DFT results

Task: estimate the r2SCAN result for an O atom (bonded to 4 In; 3.42 Å from the defect) at interstitial H (charge -1; as a hydroxyl; nearest metals In at 2.5 Å, In at 2.7 Å, In at 2.7 Å, In at 2.7 Å and In at 2.8 Å) in indium gallium oxide (amorphous, 2 In per 1 Ga) (remark: such values missed their lab check; a learned potential made the glass; metals trap two of the electrons, and in HSE06 such forms are almost never as stable as charge +1; includes a lasting rearrangement of the glass).
Answer: C_Q(¹⁷O) 2.37 MHz and EFG tensor asymmetry 0.49

Q: What does r2SCAN give for an O atom (neighbours In at 2.10 Å (which has 6 O), In at 2.11 Å (5 O), In at 2.14 Å (6 O); 2.56 Å from the defect) at an O vacancy holding two H (charge 0; as two H on metals; the missing O was bonded to 3 In; nearest metals In at 2.0 Å, In at 2.3 Å, In at 2.5 Å, Zn at 2.9 Å and In at 3.4 Å) in amorphous In-Zn oxide (In:Zn = 5:1) (remark: such values missed their lab check; a learned potential made the glass)?
A: The C_Q(¹⁷O) is 4.31 MHz and the EFG tensor asymmetry is 0.57.